Simulation summary

Within DFT (PBE), V6SnSb (Pm-3) (+2% biaxial strain in the (110) plane) is found to have a mean density of states in a window of roughly ±0.2 eV centred on E$_{F}$ of 0.979 states/eV per atom, a strain energy of 8.178 meV per atom and an average of the two in-plane principal stresses (tension taken as positive) of 4.310 GPa.
SiGe$_{7}$ (Cm) was studied in DFT (PBEsol), where its mean density of states in a window of roughly ±0.2 eV centred on E$_{F}$ equals 0.021 states/eV per atom.